Simulation summary

DD-PBE0 on HSE06 geometries predicts that the As-Pt pair (As_Si–Pt_Si) in diamond cubic silicon (charge 0, spin 1/2, about Cs symmetry, nucleus: Si with 1 Pt at 2.31 Å and 3 Si at 2.33 to 2.39 Å, 2.31 Å from the atom with the most spin) (remark: rough, as it's sensitive to the k-mesh; the isotropic part lacks core polarization) has an isotropic hyperfine interaction with the ²⁹Si nucleus of 11.4 MHz and a ²⁹Si dipolar hyperfine coupling T (A∥ = a_iso + 2T) of 0.13 MHz.
ωB97M(2)//PBE0-D3(BJ) predicts that the gas-phase reaction W(OiPr)6 → W(OH)(OiPr)5 + propene (remark: not checked against measurements) has an enthalpy of activation at 298 K (one step) of 228.6 kJ/mol.
LC-ωPBE-D3(BJ)/SMD//B3LYP-D4 with no outer waters predicts that the aqueous equilibrium [NbO(O2)2(H2O)2]⁻ + H2O2 ⇌ [Nb(O2)3(H2O)]⁻ + 2 H2O (ligand, in any protonation state: peroxide) (remark: not checked against measurements, and ωB97M-V/SMD's mean absolute error on binding constants is 8.1 log units) has a log K at 25 °C of 4.3.
rev-vdW-DF2//r²SCAN+rVV10 predicts that tricarbonyl(trimethylenemethane)ruthenium adsorbed on a full inhibitor layer of butanethiol (bound by BuSH → C4H9S* + ½ H2; 6.1 per nm²) on clean Cu(111) surface (1.48 nm² of surface per supercell) (remark: not checked against measurements) has an adsorption energy of the intact molecule, negative when bound of -0.27 eV.
harmonic transition-state theory on r²SCAN+rVV10//rev-vdW-DF2 predicts that the loss of one H atom from adsorbed SiH2Br2 to the Mo(321) surface, leaving SiHBr2* and H* (remark: the same calculation in rev-vdW-DF2 missed its lab check on barriers; the path may rise further; it probably has a faster way to split; only an estimate, as no saddle converged; a reactant or product has no intact minimum) has a log10 of the rate constant of the forward reaction in s⁻¹ at 200 °C of 9.8, a log10 of the rate constant of the forward reaction in s⁻¹ at 300 °C of 10.3, a log10 of the rate constant of the forward reaction in s⁻¹ at 400 °C of 10.6 and a log₁₀ of the surface reaction probability per collision from the gas phase at 300 °C of 0.0.
transition-state theory on rev-vdW-DF2//r²SCAN+rVV10 gives (ethylcyclopentadienyl)(pyrrolyl)ruthenium adsorbed on hydroxylated monoclinic ZrO2(-111), with 4.5 bridging OH per nm² (1.33 nm² cell) (remark: not checked against measurements) an activation energy for molecular desorption from the Arrhenius equation at 250 °C of 1.30 eV, a log10 of the rate constant for non-dissociative desorption in s⁻¹ at 150 °C of 3.1, a log10 of the rate constant for non-dissociative desorption in s⁻¹ at 250 °C of 6.1, a log10 of the rate constant for non-dissociative desorption in s⁻¹ at 350 °C of 8.1 and a log10 of the rate constant for non-dissociative desorption in s⁻¹ at 450 °C of 9.5.
r²SCAN with semicore states gives an O atom (bonded to 1 In, 1 Ga and 1 Zn at 1.81 to 2.09 Å) in InGaZnO4 (amorphous, low density, 4.75 g/cm³) (defect-free quenched configuration #4) (remark: such values missed their lab check; a learned potential made the glass) an oxygen-17 quadrupolar coupling C_Q of 3.82 MHz.
HSE06 on r²SCAN geometries gives a Zn atom (bonded to 4 O; 3.95 Å from the defect) at an O vacancy (charge 0; the missing O was bonded to 1 In and 3 Zn; nearest metals Zn at 1.7 Å, Zn at 1.9 Å, In at 2.2 Å, Zn at 2.4 Å and Zn at 3.1 Å) in a-InZnO (In:Zn = 1:3) (remark: such values missed their lab check; a learned potential made the glass; it may ionize in a larger cell) a C_Q(⁶⁷Zn) of 20.4 MHz.
harmonic transition-state theory on RPBE//rev-vdW-DF2 gives the reaction TaCp(CO)4* + H* → Ta(CO)4* + CpH* on Si-terminated TaSi2(10-12) (remark: the surface itself rearranges; a lower path, on which other bonds change too, may exist; DFT didn't follow the whole path) a log10 of the forward rate coefficient in s⁻¹ per surface site at 200 °C, for unit coverages of the reactants of -0.9, a log10 of the forward rate coefficient in s⁻¹ per surface site at 300 °C, for unit coverages of the reactants of 1.6, a log10 of the forward rate coefficient in s⁻¹ per surface site at 400 °C, for unit coverages of the reactants of 3.4 and a log10 of the site-normalized backward rate constant in s⁻¹ at unit coverages, 300 °C of -6.4.
r²SCAN+rVV10 predicts that a neutral As atom on Ge's site in hydrogen-passivated germanium (001) surface with 2×1 periodicity (slab model with a 1.28 nm² lateral cell) has a ⟨d(As–host)⟩ for the bonds of As in the top atomic layer of 2.49 Å, a mean As–host bond length with As one atomic layer below the topmost layer of 2.50 Å, a mean length of the As atom's bonds to the host (in the third atomic layer (between the dimer rows)) of 2.53 Å, a mean length of the As atom's bonds to the host (in the third atomic layer (under a dimer row)) of 2.47 Å, a mean length of the As atom's bonds to the host (in the fourth atomic layer (between the dimer rows)) of 2.52 Å and a mean length of the As atom's bonds to the host (in the fourth atomic layer (under a dimer row)) of 2.47 Å.
RPBE on r²SCAN+rVV10 geometries predicts that one W atom on substrate-free monolayer 1H-WS2 with an isolated O_S point defect in the top S sublayer (remark: the same calculation in r2SCAN+rVV10 missed its lab check; a lower state that displaces an atom of the sheet isn't counted) has a binding strength at the deepest site, measured from the isolated atom (positive if bound) of 2.60 eV and an energy at the most stable site relative to an adatom on the pristine sheet of -1.78 eV.
detailed balance with unit sticking on RPBE//rev-vdW-DF2 predicts that C2H2_ads on ruthenium (0001) (remark: the same calculation in rev-vdW-DF2 missed its lab check on binding energies) has a log10(k_des/s⁻¹) at 200 °C of -8.7, a log10(k_des/s⁻¹) at 300 °C of -4.2 and a log10(k_des/s⁻¹) at 400 °C of -1.1.
HSE06 ΔSCF on r²SCAN+rVV10 geometries predicts that a Cl atom (in ClH2Si; bonded to Si, and to Si of the surface) of reacted SiH2Cl2 (split into ClH2Si (on N and Si) and Cl (on Si)) on clean β-Si3N4(0001) surface (θ = 0.67 nm⁻²) (remark: its lab check passed, but had no case like this; the surface is metastable, as it has a lower form; other products may be lower) has an E_B(Cl 2p3/2) (adsorbate-free surface E_vac = 0, calibrated to one experimental line) of 206.53 eV.
ωB97X-D3(BJ) gives gaseous Si(iBu)F3⁻ (doublet, anion of: trifluoro(isobutyl)silane) (remark: the ion is at best metastable) a lowest Hirshfeld spin population on a single F atom of 0.03 and a maximum Hirshfeld spin population on a single F atom of 0.10.
PBE0-D3(BJ)//ωB97X-D3(BJ) gives the gas-phase dissociation In(SiMe3)Cl2 → In(SiMe3)Cl + Cl (remark: not checked against measurements) a BDE(0 K) of 3.90 eV.
r²SCAN-D4//ωB97X-D3(BJ) gives the gas-phase dissociative ionization e⁻ + IrH → Ir + H⁺ + 2 e⁻ (remark: not checked against measurements; includes a large, rough spin-orbit shift) a minimum energy thermochemically required for the reaction at 0 K of 16.73 eV.
CCSD(T)//ωB97X-D3(BJ) gives the Cl-loss channel forming InClI⁻ in DEA to gaseous InCl2I (remark: not checked against measurements) a minimum energy thermochemically required for the reaction at 0 K of 0.30 eV.
r²SCAN on r²SCAN+rVV10 geometries predicts that 180° domain wall on (100) in ferroelectric orthorhombic Pca2_1 Hf0.5Zr0.5O2 with N substituted for O at the wall (with the tetragonal pattern reversed and the polar layers in register, cations ordered in planes that alternate along c, charge -1, defect at (0.25, 0.25, 0.25) of the non-polar parent's cell, 4-fold O site, one defect per 51 Å² of wall) (remark: not checked against measurements; uncorrected for its images' field, which can attract the wall) has an unsigned energy difference of the defect between the two domains of 0.004 eV.
HSE06 gives the O-O pair (O_i–O_i) in 4H-silicon carbide (P6_3mc) (4H polytype, charge -1, spin 1/2, about C1 symmetry, nucleus: Si with 1 O at 1.81 Å and 4 C at 1.90 to 2.00 Å, 2.0 Å from the atom with the most spin) (remark: this charge is never the stable one) an atomic spin population (Voronoi partitioning) of 0.013 electrons, a PAW-sphere s spin population of the atom of -0.001 electrons, a p-orbital spin population in the atom's PAW sphere of 0.003 electrons and a d-orbital spin population in the atom's PAW sphere of 0.007 electrons.
PBE0-D3(BJ) on r²SCAN+rVV10 geometries gives the reaction Si-N + H2O → Si-OH + H-N of one molecule with one Si-N bond in vitreous Si2N2O (on average for 3 bonds taken as representative) (remark: barely checked against measurements; a learned potential made the glass; probably about 0.2 eV too low, to judge by coupled cluster on molecules; at some sites the attacked bond doesn't fully break; at some sites it includes the molecule's move from another atom, where it may react more easily) an E_TS − E(lowest state of the molecule beside the bond) of 2.33 eV.
scalar-relativistic LDA gives an isolated pair of neutral Cr and Os atoms (lowest electronic state found, relative to the separate atoms) (remark: not checked against measurements) an interaction potential at an internuclear distance of 0.7 Å of 680.6 eV, an interaction potential at an internuclear distance of 0.8 Å of 379.3 eV and an interaction potential at an internuclear distance of 0.9 Å of 216.3 eV.
ωB97M-V/SMD//B3LYP-D4 gives the second intermediate in the aqueous cleavage of the Si-Si bond of Si(OH)3-SiH3 (a cluster model of silicon) by OH⁻ (3 further explicit waters, etchant at 1 mol/L, associative path; at this point: with the bond broken and a new group on the center) an IAO partial charge of the central Si of 1.94 e and a leaving-silicon IAO charge of -0.27 e.
rev-vdW-DF2 predicts that Ge replacing B next to a vacant N site in a free-standing h-BN monolayer (remark: not checked against measurements) has a formation energy when neutral (from diamond-structure Ge, α-B and N2 gas) of 7.97 eV.
ωB97M-V//ωB97X-D3(BJ) predicts that the gas-phase dissociation AlMe2(SiCl3)⁻ → AlMe2 + SiCl3⁻ (remark: not checked against measurements) has a ΔE_diss(0 K) of 1.27 eV.
rev-vdW-DF2 gives the reaction Al(hfac)(CH3)* → Al(hfac)* + CH3* on Rh(211) (hfac: hexafluoroacetylacetonate) (remark: this method puts whole depositions too far uphill) a reaction energy for separately adsorbed reactants and products of -0.47 eV.
HSE06 predicts that P incorporated on the O sublattice in monoclinic hafnium oxide (O site, CN = 3 (Hf), d_avg = 2.08 Å, M = 0 μB (q = +5), 1 μB (q = +4), metastable at q = +4) (remark: it has rearranged away from the named sites; one charge is never the lowest (negative U); the host also self-traps holes; such barriers missed their lab check, and real ones can be far lower) has a classical h⁺ capture barrier (CCD curve crossing, q_initial = +4) of 0.06 eV and a hole capture barrier from Marcus theory (initial charge state +4) of 0.16 eV.
ωB97M-V/SMD//B3LYP-D4 with no outer waters gives the aqueous conversion of [Zr(HPO4)(OH)3(H2O)2]⁻ (distorted octahedral, singlet, ligand bound by 1 phosphoryl O, protonated at phosphoryl O) to [Zr(H2PO4)(OH)4(H2O)]⁻ (octahedral, singlet, ligand bound by 1 phosphoryl O, protonated at phosphoryl O ×2) (balanced by liquid water; ligand, in any protonation state: phosphate) (remark: not checked against measurements) a ΔG⦵ at 25 °C of 9.3 kJ/mol.
r²SCAN-D4//ωB97X-D3(BJ) gives the gas-phase dissociative electron attachment e⁻ + Mo(NtBu)(NH2) → Mo(NH2) + NtBu⁻ (remark: not checked against measurements; a structure keeps a stray imaginary mode) a minimum energy thermochemically required for the reaction at 0 K of 4.28 eV.
LAK ΔSCF on r²SCAN geometries predicts that a Zn atom (neighbours O at 1.93, 1.99, 2.05 and 2.08 Å; nearest metal Ga at 2.88 Å; 2.45 Å from the defect) at interstitial H (charge +1; as a hydroxyl; nearest metals Ga at 2.4 Å, Ga at 2.4 Å, Zn at 2.4 Å, Ga at 2.7 Å and Zn at 2.8 Å) in amorphous phase of In-Ga-Zn-O with 1:2:1 cation stoichiometry (remark: not checked against measurements; a learned potential made the glass; without the cell's charged background, about 0.2 eV higher per unit of positive charge) has a zinc 2p core-level binding energy minus its mean value in the film without defects of 0.25 eV.
CCSD(T)//ωB97X-D3(BJ) predicts that the gas-phase electron-impact dissociative ionization Rh(SiH3)(CO)2 + e⁻ → CO⁺ + Rh(SiH3)(CO) + 2e⁻ (remark: not checked against measurements) has a minimum energy thermochemically required for the reaction at 0 K of 15.50 eV.
r²SCAN on r²SCAN+rVV10 geometries gives a C atom (in C3H7O2Si; bonded to H and 2 O) of the adsorbed product of the step O-SiMe2(NMe2)* + HCOOH → O-SiMe2(O2CH)* + HNMe2 (earlier: SiMe2(NMe2)2 binds at O-H and loses NMe2 as HNMe2) on silanol-terminated SiO2 (α-cristobalite, (101) face) with 4.9 single ≡Si–OH sites per nm² (θ = 0.61 nm⁻²) (remark: the product may have lower forms) a ground-state Bader charge of C of 1.68 e.
r2SCAN gives Mo at the Σ5 (210)[001] symmetric tilt grain boundary in fcc Ir (substituting for Ir 1.9 Å from the boundary plane, one solute atom per 0.83 nm²) (remark: this method missed its lab check) a segregation energy ΔE_seg from a bulk Ir substitutional site (negative if bound) of 0.14 eV.